Task: estimate the r²SCAN result for a freestanding 1.04 nm (0001) film of Pt2Al3 (P-3m1, trigonal) (10-atomic-layer slab, both surfaces Al-terminated, unrelaxed spacing of 0.97 Å to the subsurface Pt layer, T = 300 K, transport along [1-100]) (remark: not checked against measurements).
Answer: ballistic conductance per width (Fermi level shifted by -0.2 eV) 6.76 G₀/nm, ballistic conductance per width (Fermi level shifted by -0.1 eV) 6.47 G₀/nm, ballistic conductance per width (Fermi level shifted by +0.1 eV) 5.49 G₀/nm and ballistic conductance per width (Fermi level shifted by +0.2 eV) 5.20 G₀/nm

Q: What does r²SCAN give for a freestanding 1.66 nm (101) film of IrSi (Pnma, orthorhombic) (24-atomic-layer slab, both surfaces Ir-terminated, unrelaxed spacing of 0.21 Å to the subsurface Si layer, T = 300 K, transport along [10-1]) (remark: not checked against measurements; magnetic here, unlike the bulk, perhaps spuriously; functionals differ widely on its moments)?
A: The ballistic conductance per width (Fermi level shifted by -0.2 eV) is 7.01 G₀/nm, the ballistic conductance per width (Fermi level shifted by -0.1 eV) is 5.93 G₀/nm, the ballistic conductance per width (Fermi level shifted by +0.1 eV) is 4.06 G₀/nm and the ballistic conductance per width (Fermi level shifted by +0.2 eV) is 3.88 G₀/nm.

Q: What does r²SCAN give for a free-standing 2.98 nm thick (001) film of TiSi2 (Fddd) (with a the shortest axis and c the longest, 14 atomic layers, with 5.1 H atoms/nm² adsorbed in an ordered layer on the top face, 300 K, current along [100]) (remark: not checked against measurements)?
A: The ballistic conductance per width is 20.7 G₀/nm, the ballistic conductance per cross-sectional area is 0.538 ×10¹⁵ S/m², the ratio to the bulk's ballistic conductance per area is 0.804, the ratio to the bulk's conductivity (at the same constant relaxation time) is 0.638 and the ratio to the clean film's ballistic conductance (along the same crystal direction) is 0.988.

Task: estimate the RPBE on rescaled r2SCAN geometries result for a free-standing 1.75 nm thick (110) film of HfN (Fm-3m) (11 atomic layers, 300 K, current along [001]) (remark: not checked against measurements).
Answer: ballistic conductance per width 18.8 G₀/nm, ballistic conductance per cross-sectional area 0.823 ×10¹⁵ S/m², ratio to the bulk's ballistic conductance per area 0.789, ratio to the bulk's conductivity (at the same constant relaxation time) 0.655 and share of the ballistic conductance in the majority spin channel 51 %

Q: What does RPBE on rescaled r2SCAN geometries give for a freestanding 1.18 nm (110) film of HfSi2 (Cmcm, orthorhombic) (20-layer slab, Si-terminated on both sides, outermost Si–Si interlayer spacing 0.38 Å before relaxation, transport along [001] at 300 K) (remark: not checked against measurements)?
A: The ballistic conductance per width is 4.59 G₀/nm, the ballistic conductance per cross-sectional area is 0.298 ×10¹⁵ S/m², the ratio to the bulk's ballistic conductance per area is 0.694 and the ratio to the bulk's conductivity (at the same constant relaxation time) is 0.405.

Task: estimate the PBEsol + non-self-consistent spin-orbit coupling on rescaled r2SCAN geometries result for a freestanding 1.7 nm (110) film of AuAl2 (Fm-3m, cubic) (8-layer slab at 300 K, current in the [001] direction) (remark: not checked against measurements).
Answer: ballistic conductance per width 11.2 G₀/nm, ballistic conductance per cross-sectional area 0.511 ×10¹⁵ S/m², ratio to the bulk's ballistic conductance per area 0.772 and ratio to the bulk's conductivity (at the same constant relaxation time) 0.457

Task: estimate the PBEsol on rescaled r2SCAN geometries result for a freestanding 0.64 nm (111) film of Nb3Al (Pm-3n, cubic) (9 atomic layers, Al-terminated on both sides, T = 300 K, transport along [10-1]) (remark: not checked against measurements).
Answer: ballistic conductance per width 3.62 G₀/nm, ballistic conductance per cross-sectional area 0.443 ×10¹⁵ S/m², ratio to the bulk's ballistic conductance per area 0.446 and ratio to the bulk's conductivity (at the same constant relaxation time) 0.342

Q: What does RPBE on rescaled r2SCAN geometries give for a freestanding 1.73 nm (010) film of ZrSi2 (Cmcm, orthorhombic) (11-atomic-layer slab, both surfaces Si-terminated, unrelaxed spacing of 2.14 Å to the subsurface Zr layer, T = 300 K, transport along [001]) (remark: not checked against measurements)?
A: The ballistic conductance per width (Fermi level shifted by -0.2 eV) is 13.3 G₀/nm, the ballistic conductance per width (Fermi level shifted by -0.1 eV) is 13.3 G₀/nm, the ballistic conductance per width (Fermi level shifted by +0.1 eV) is 11.4 G₀/nm and the ballistic conductance per width (Fermi level shifted by +0.2 eV) is 10.6 G₀/nm.

Task: estimate the PBEsol on rescaled r2SCAN geometries result for a free-standing 1.19 nm thick (101) film of MoSi2 (I4/mmm) (12 atomic layers, both faces Si-terminated and cut 0.99 Å above the next Mo layer, with 7.4 F atoms/nm² adsorbed in an ordered layer on the top face, 300 K, current along [1-1-1]) (remark: not checked against measurements).
Answer: ballistic conductance per width (Fermi level shifted by -0.2 eV) 3.53 G₀/nm, ballistic conductance per width (Fermi level shifted by -0.1 eV) 3.63 G₀/nm, ballistic conductance per width (Fermi level shifted by +0.1 eV) 3.42 G₀/nm and ballistic conductance per width (Fermi level shifted by +0.2 eV) 2.84 G₀/nm

Q: What does r²SCAN give for a freestanding 4.02 nm (0001) film of Re (P63/mmc, hexagonal) (18-layer slab at 300 K, current in the [11-20] direction) (remark: not checked against measurements; a lower magnetic state may have been missed)?
A: The ballistic conductance per width is 52.7 G₀/nm, the ballistic conductance per cross-sectional area is 1.02 ×10¹⁵ S/m², the ratio to the bulk's ballistic conductance per area is 0.916 and the ratio to the bulk's conductivity (at the same constant relaxation time) is 0.893.

Q: What does PBEsol + non-self-consistent spin-orbit coupling on rescaled r2SCAN geometries give for a free-standing 1.11 nm thick (0001) film of MoP (P-6m2) (7 atomic layers, both faces Mo-terminated, with 5.5 Cl atoms/nm² adsorbed in an ordered layer on the top face, 300 K, current along [11-20]) (remark: not checked against measurements; the adsorbed atoms are so close that they probably repel and overlap)?
A: The ballistic conductance per width is 8.23 G₀/nm, the ballistic conductance per cross-sectional area is 0.577 ×10¹⁵ S/m², the ratio to the bulk's ballistic conductance per area is 0.919, the ratio to the bulk's conductivity (at the same constant relaxation time) is 0.386 and the ratio to the clean film's ballistic conductance (along the same crystal direction) is 0.856.

Task: estimate the RPBE on rescaled r2SCAN geometries result for a freestanding 0.8 nm (100) film of CuAl2 (I4/mcm, tetragonal) (ordered nitrogen adsorption at 3.5 atoms/nm² on the upper face of a slab of 8 atomic planes, each side ending in Al initially 1.09 Å from the Al plane beneath, conduction along [001] at 300 K) (remark: not checked against measurements; partly reconstructed from the ideal cut).
Answer: ballistic conductance per width 5.20 G₀/nm, ballistic conductance per cross-sectional area 0.494 ×10¹⁵ S/m², ratio to the bulk's ballistic conductance per area 0.437, ratio to the bulk's conductivity (at the same constant relaxation time) 0.225 and ratio to the clean film's ballistic conductance (along the same crystal direction) 0.622

Q: What does r²SCAN give for a freestanding 0.69 nm (100) film of NbAs (I41md, tetragonal) (4-layer slab at 300 K, current in the [010] direction) (remark: not checked against measurements; magnetic here, unlike the bulk, perhaps spuriously; functionals differ widely on its moments; another spin state competes)?
A: The ballistic conductance per width is 3.73 G₀/nm, the ballistic conductance per cross-sectional area is 0.417 ×10¹⁵ S/m², the ratio to the bulk's ballistic conductance per area is 8.26, the ratio to the bulk's conductivity (at the same constant relaxation time) is 4.64 and the share of the ballistic conductance in the majority spin channel is 39 %.

Task: estimate the r²SCAN result for a freestanding 3.11 nm (111) film of Ir (Fm-3m, cubic) (thickness: 14 atomic layers, top-side adsorbate: ordered F at 7.8 atoms/nm², temperature: 300 K, transport direction: [1-21]) (remark: not checked against measurements).
Answer: ballistic conductance per width 60.9 G₀/nm, ballistic conductance per cross-sectional area 1.51 ×10¹⁵ S/m², ratio to the bulk's ballistic conductance per area 0.762, ratio to the bulk's conductivity (at the same constant relaxation time) 0.600 and ratio to the clean film's ballistic conductance (along the same crystal direction) 0.895

Task: estimate the PBEsol on rescaled r2SCAN geometries result for a freestanding 2.4 nm (111) film of Al2Sc (Fd-3m, cubic) (21-atomic-layer slab, both surfaces Al-terminated, unrelaxed spacing of 1.64 Å to the subsurface Sc layer, T = 300 K, transport along [1-21]) (remark: not checked against measurements).
Answer: ballistic conductance per width (Fermi level shifted by -0.2 eV) 15.2 G₀/nm, ballistic conductance per width (Fermi level shifted by -0.1 eV) 15.0 G₀/nm, ballistic conductance per width (Fermi level shifted by +0.1 eV) 10.7 G₀/nm and ballistic conductance per width (Fermi level shifted by +0.2 eV) 10.4 G₀/nm

Q: What does PBEsol on rescaled r2SCAN geometries give for a freestanding 0.66 nm (101) film of Pt2Si (I4/mmm, tetragonal) (6-atomic-layer slab, both surfaces Pt-terminated, unrelaxed spacing of 0.82 Å to the subsurface Si layer, T = 300 K, transport along [1-1-1]) (remark: not checked against measurements)?
A: The ballistic conductance per width is 4.21 G₀/nm, the ballistic conductance per cross-sectional area is 0.497 ×10¹⁵ S/m², the ratio to the bulk's ballistic conductance per area is 0.612 and the ratio to the bulk's conductivity (at the same constant relaxation time) is 0.538.